BaTeO3 in C2/c, #15 by r²SCAN => mass per unit volume 5.50 g cm⁻³, cohesive energy of the solid 4.66 eV atom⁻¹
PbSnS2 in Pmc2_1, #26 by r2SCAN+rVV10 => mass per unit volume 6.42 g cm⁻³, energy relative to competing phases -2 meV/atom, cohesive energy of the solid 3.78 eV atom⁻¹ [experiment: PbSnS2 (teallite, Pnma): density 6.36 g/cm³]
TlTe4 in I4/mmm, #139 by r2SCAN+rVV10 => mass per unit volume 6.69 g cm⁻³, cohesive energy of the solid 2.49 eV atom⁻¹, DOS(E_F) 0.422 per eV per atom
LiRuAl2 in P4/mmm by r²SCAN => mass per unit volume 4.82 g cm⁻³, cohesive energy of the solid 4.29 eV atom⁻¹, DOS(E_F) 0.233 per eV per atom
Rb3TeF in Pm-3m, #221 by r²SCAN => mass per unit volume 3.97 g cm⁻³, energy relative to competing phases -40 meV/atom, cohesive energy of the solid 2.99 eV atom⁻¹
KBiF4 in R-3m, #166 by PBEsol => mass per unit volume 5.26 g cm⁻³
Zr2NbCN2 in P3m1 by PBEsol => mass per unit volume 7.53 g cm⁻³, DOS(E_F) 0.31 per eV per atom
Sr3Mg2Cu2P4 in P-3m1, #164 by PBE => mass per unit volume 3.85 g cm⁻³, energy relative to competing phases 9 meV/atom, cohesive energy of the solid 3.52 eV atom⁻¹
CuAsTe in Pnma, #62 by r²SCAN => mass per unit volume 5.96 g cm⁻³, energy relative to competing phases -13 meV/atom, cohesive energy of the solid 3.08 eV atom⁻¹, DOS(E_F) 0.18 per eV per atom
KGeI3 in Pna2_1, #33 by r2SCAN+rVV10 => mass per unit volume 4.22 g cm⁻³, energy relative to competing phases 9 meV/atom, cohesive energy of the solid 2.73 eV atom⁻¹
Ca3Au4Zn2Ga5 in Immm, #71 by r²SCAN => mass per unit volume 8.56 g cm⁻³, energy relative to competing phases 20 meV/atom, cohesive energy of the solid 3.21 eV atom⁻¹, DOS(E_F) 0.42 per eV per atom
SrHgAs2O7 in P-1 by r²SCAN => mass per unit volume 5.89 g cm⁻³, energy relative to competing phases -1 meV/atom, cohesive energy of the solid 4.20 eV atom⁻¹